Calculated properties

Compound  Theory  High-frequency dielectric constant ε_∞  ε_0 − ε_∞  Real part of the refractive index  Birefringence magnitude  Reflectance R (hν < E_g)  High-frequency polarizability α_∞ [Å³ per formula unit]
alpha-europium(II) metaborate  r2SCAN and HSE06  2.86  4.47  1.69  0.128  0.066  7.80